Calculated properties

1. Co2MgSc2 [P4/m, #83]: r2SCAN mean Sc Bader volume 11.9 Å³, mean Mg Bader volume 8.7 Å³, mean Co Bader volume 27.2 Å³